crystal; space group; case; theory; remark; Ca 2p core-level shift with respect to Ca_Ga in the -1 charge state [eV]
beta-Ga2O3; C2/m; pair made of a calcium-on-gallium substitution and lithium at an interstitial site, charge 0, on the Ga site with 6 O at 1.94 to 2.07 Å, atom: Ca with 6 O at 2.16 to 2.33 Å, part of the defect; HSE06 ΔSCF on r2SCAN geometries; such values missed their lab check, which had only other elements; 0.47